revPBE predicts that Co substituting for Pd in PdSe2 (Pa-3) (25% Co) has a density of states N(E) averaged over approximately EF ± 0.4 eV of 0.620 states/eV per atom.

DFT-LDA gives the (11-20) surface of mercury zinc telluride (Hg₄ZnTe₅) (R3m, No. 160) (9.1 Å film) (remark: doubtful: it includes the strain energy of another functional's geometry) an E_surf of 0.26 J m⁻².